## Hf2Ga (I4/mcm), (101) surface
DFT (r2SCAN) results
electron work function: 3.7 eV

## Be2GeSiN4 (I-4), (102) surface
DFT (r2SCAN) results
remark: may be polar
surface formation energy: 2.7 J m-2

## Li2Cu2ZrSe4 (I-42m)
DFT (r2SCAN) results
rigidity modulus: 14 GPa
Young's modulus: 37 GPa

## CaLaNiFeO6 (Pc), (111) surface plane
DFT (r2SCAN) results
remark: may be polar
surface formation energy: 1.2 J m-2

## Mn2GeO4 (Pbam)
r²SCAN+U results
density ρ: 5.66 g cm⁻³
energy above the convex hull of competing phases: 17 meV atom⁻¹
experiment: density = 5.68 g/cm³ (δ, Sr2PbO4 type, X-ray density)

## Zr4C3N (R-3m)
DFT (r2SCAN) results
bulk modulus: 237 GPa

## Mn5Ga (Cmmm)
DFT (r2SCAN) results
rigidity modulus: 54 GPa
Young's modulus: 134 GPa

## Cu5Cr2O10 (P-1)
DFT (r2SCAN) results
formation energy per atom: -1.2 eV/atom

## Tm2Mn12InSn11 (P-6m2)
DFT (r2SCAN) results
formation energy per atom: -0.2 eV/atom

## Mn2TiO6 (P-31m)
DFT (r2SCAN) results
formation energy per atom: -2.4 eV/atom

## HfNi5 (F-43m), (110) surface plane
DFT (r2SCAN) results
surface formation energy: 2.4 J m-2

## Ca2(CO3)F2 (Pbcn)
DFT (r2SCAN) results
formation energy per atom: -3.1 eV/atom